Compound & Theory & Remark & Insulator density [g/cc] & Optical permittivity of the dielectric \\
\hline
a-Y₂O₃/Ga₂AsP gate stack & r2SCAN & a learned potential made the glass; this method failed its lab check & 4.997 & 3.810 \\